DFT results

Zr2Si (dizirconium silicide) (I4/mmm), (1 0 0) slab, 5.8 Å film by DFT-PBEsol -> γ_surf 2.0 J/m2
(1 0 0) BGeNaO4 surface (I-4), 4.8 Å film by DFT-PBEsol -> γ_surf 0.5 J/m2
(0 1 0) honeycomb lithium iridate surface, 8.4 Å film by DFT (r2SCAN) -> γ_surf 2.6 J/m2
(0 1 0) AlIrLa surface (Pnma), 6.4 Å film by r2SCAN+SOC (remark: doubtful: it includes the strain energy of another functional's geometry) -> γ_surf 1.3 J/m2